DFT results

Within r2SCAN meta-GGA, the titanium tantalum silicide TiTaSi$_2$ [Pmm2] (on the lattice of TiMoSi2) is found to have an average nearest-neighbor distance of 2.603 Å and a ⟨d⟩ from the Ta site to its 12 NNs of 2.777 Å.

epsilon-FeSi (-3% uniaxial strain along [001], other dimensions held) was studied in DFT (PBE), where its average nearest-neighbor distance equals 2.259 Å, its shortest Si nearest-neighbour distance equals 2.259 Å and its distance from Si to its farthest first-shell neighbor equals 2.756 Å.

Within r2SCAN meta-GGA, the cadmium mercury zinc sulfide Cd$_2$HgZnS$_4$ [P3m1] (on the lattice of Cd2HgZnSe4) is found to have an average nearest-neighbor distance of 2.574 Å and a ⟨d⟩ from the S site to its 4 NNs of 2.616 Å.

MnFe3Co4 [Cm] (+2.4% biaxial strain in the (001) plane, other dimensions held) was studied in DFT (PBEsol), where its average nearest-neighbor distance equals 2.421 Å, its shortest Fe nearest-neighbour distance equals 2.424 Å and its distance from Fe to its farthest first-shell neighbor equals 2.500 Å.

the tantalum vanadium oxide TaVO$_5$ [P2$_1$/m] (+4.5% shear strain between [100] and [010]) was studied in DFT (PBEsol), where its average nearest-neighbor distance equals 1.794 Å, its shortest Ta nearest-neighbour distance equals 1.885 Å and its distance from Ta to its farthest first-shell neighbor equals 2.222 Å.

the Ca-Pd compound CaPd [Pm$\bar{3}$m] (on the lattice of CaHg) was studied in DFT (PBEsol), where its average nearest-neighbor distance equals 3.224 Å and its ⟨d⟩ from the Pd site to its 8 NNs equals 3.224 Å.

A sheet of Hf2ZrTaSe8 (+1% uniaxial strain in its plane, at right angles to a shortest lattice vector, other dimensions held) was studied in DFT (PBEsol), where its average nearest-neighbor distance equals 2.624 Å, its separation of the outermost nuclei along the surface normal equals 3.220 Å, its shortest Ta nearest-neighbour distance equals 2.593 Å and its distance from Ta to its farthest first-shell neighbor equals 2.602 Å.

the barium calcium silicide BaCaSi$_4$ [P$\bar{3}$m1] (on the lattice of BaSrSi4) was studied in DFT (PBE), where its average nearest-neighbor distance equals 2.712 Å and its ⟨d⟩ from the Ca site to its 6 NNs equals 3.104 Å.